First-principles data

Within HSE06 hybrid DFT, F5MgPt (space group P1, #1) is found to have a calculated smallest direct band-gap energy Eg,dir of 2.35 eV.
Cs2NaO6Os (space group Fmm2, #42) was studied in HSE06 hybrid DFT, where its calculated smallest direct band-gap energy Eg,dir equals 2.76 eV.
Within r2SCAN meta-GGA, K2O (space group Pnma, #62) is found to have a calculated smallest direct band-gap energy Eg,dir of 2.90 eV.
AlBaO4Rh (space group P2_1/m, #11) was studied in r2SCAN meta-GGA, where its calculated smallest direct band-gap energy Eg,dir equals 2.35 eV.
Be3CrN4 (space group Pmn2_1, #31) was studied in HSE06 hybrid DFT, where its calculated smallest direct band-gap energy Eg,dir equals 3.15 eV.
Within HSE06 hybrid DFT, O6Sr3TiY (space group R-3c, #167) is found to have a calculated smallest direct band-gap energy Eg,dir of 2.31 eV.
Within HSE06 hybrid DFT, F6S2Sb (space group P-1, #2) is found to have a calculated smallest direct band-gap energy Eg,dir of 3.26 eV.
Within HSE06 hybrid DFT, BaO6SrTc2 (space group I4/mmm, #139) is found to have a calculated smallest direct band-gap energy Eg,dir of 2.86 eV, a crystal density of 6.79 g/cm^3 and an energy relative to competing phases of 9 meV per atom.
Within r²SCAN+rVV10, InS4Ta (space group P4_122, #91) is found to have a calculated smallest direct band-gap energy Eg,dir of 0.33 eV.
Within HSE06 hybrid DFT, double perovskite La2NiO6Ru is found to have a calculated smallest direct band-gap energy Eg,dir of 1.82 eV.
Al2MgO6Si (space group P2_1/c, #14) was studied in r2SCAN meta-GGA, where its calculated smallest direct band-gap energy Eg,dir equals 5.51 eV.
Within HSE06 hybrid DFT, Al6O16TaV3 (space group P1, #1) is found to have a calculated smallest direct band-gap energy Eg,dir of 3.28 eV, a crystal density of 4.46 g/cm^3 and an energy relative to competing phases of 23 meV per atom.
Nb2O8Ta (space group C2/m, #12) was studied in HSE06 hybrid DFT, where its calculated smallest direct band-gap energy Eg,dir equals 4.23 eV.
GeNbO6Sc (space group P-31m, #162) was studied in r2SCAN meta-GGA, where its calculated smallest direct band-gap energy Eg,dir equals 3.43 eV.
Al2K24P6Sb6Si2Te (space group P-3, #147) was studied in HSE06 hybrid DFT, where its calculated smallest direct band-gap energy Eg,dir equals 0.87 eV.
Within HSE06 hybrid DFT, GeMg3P4Rb2 (space group C222, #21) is found to have a calculated smallest direct band-gap energy Eg,dir of 2.02 eV.
Sc3Se5 (space group C2/m, #12) was studied in r²SCAN+rVV10, where its calculated smallest direct band-gap energy Eg,dir equals 1.03 eV.
Te2Se4 (space group C2/m) was studied in HSE06 hybrid DFT, where its calculated smallest direct band-gap energy Eg,dir equals 1.27 eV.
BiGaO3 (space group Pc) was studied in HSE06 hybrid DFT, where its calculated smallest direct band-gap energy Eg,dir equals 4.05 eV.
Within HSE06 hybrid DFT, SrPb3YbSnTe6 (space group P3m1) is found to have a calculated smallest direct band-gap energy Eg,dir of 1.21 eV.
Ca2O4Si (space group Pc, #7) was studied in r2SCAN meta-GGA, where its calculated smallest direct band-gap energy Eg,dir equals 3.40 eV.
Within r²SCAN+U, Ni2WO6 (space group P-1) is found to have a calculated smallest direct band-gap energy Eg,dir of 0.11 eV.
Within r²SCANh, BaInO6Re (space group P-6c2, #188) is found to have a calculated smallest direct band-gap energy Eg,dir of 2.82 eV, a calculated Eg^SOC of 2.56 eV, a crystal density of 6.22 g/cm^3 and an energy relative to competing phases of 104 meV per atom.
BiTe2Tl (space group R-3m, #166) was studied in r²SCAN+rVV10, where its calculated smallest direct band-gap energy Eg,dir equals 0.55 eV.